When Cs2TiGe3O9 (space group R32, #155) is calculated with an optimally tuned hybrid (PBE-based, with a spin-orbit correction), the theoretical excess of the least direct gap over the band gap, by the optimally tuned hybrid is 0.00 eV.

When SnPO3F (space group P21/c) is calculated with an optimally tuned hybrid (PBE-based, with a spin-orbit correction), the theoretical excess of the least direct gap over the band gap, by the optimally tuned hybrid is 0.00 eV.

We ran an optimally tuned hybrid (PBE-based, with a spin-orbit correction) on RbTl3Br4 (space group Pm-3m) and found that its theoretical excess of the least direct gap over the band gap, by the optimally tuned hybrid is 0.00 eV.

We ran an optimally tuned hybrid (PBE-based, with a spin-orbit correction) on BiSbF6 (space group Pm, #6) and found that its theoretical excess of the least direct gap over the band gap, by the optimally tuned hybrid is 0.19 eV.

When MgZnSi2O6 orthopyroxene is calculated with an optimally tuned hybrid (PBE-based, with a spin-orbit correction), the theoretical excess of the least direct gap over the band gap, by the optimally tuned hybrid is 0.00 eV.

We ran an optimally tuned hybrid (PBE-based, with a spin-orbit correction) on CsGe2Br5 (space group Cm, #8) and found that its theoretical excess of the least direct gap over the band gap, by the optimally tuned hybrid is 0.00 eV.

We ran an optimally tuned hybrid (PBE-based, with a spin-orbit correction) on Hg2SO4 (space group Pmma) and found that its theoretical excess of the least direct gap over the band gap, by the optimally tuned hybrid is 0.92 eV.

When Ta2Ni3S8 (space group Pbam, #55) is calculated with an optimally tuned hybrid (PBE-based, with a spin-orbit correction), the theoretical excess of the least direct gap over the band gap, by the optimally tuned hybrid is 0.20 eV.

We ran an optimally tuned hybrid (PBE-based, with a spin-orbit correction) on Li2ZrTeO6 (space group R3) and found that its theoretical excess of the least direct gap over the band gap, by the optimally tuned hybrid is 0.35 eV.

We ran an optimally tuned hybrid (PBE-based, with a spin-orbit correction) on BiSeI (space group Pnma, #62) and found that its theoretical excess of the least direct gap over the band gap, by the optimally tuned hybrid is 0.05 eV.

When ZrSCl6 (space group P-1, #2) is calculated with an optimally tuned hybrid (PBE-based, with a spin-orbit correction), the theoretical excess of the least direct gap over the band gap, by the optimally tuned hybrid is 0.14 eV.

We ran an optimally tuned hybrid (PBE-based, with a spin-orbit correction) on α-TeO2 (space group P41212, #92) and found that its theoretical excess of the least direct gap over the band gap, by the optimally tuned hybrid is 0.06 eV.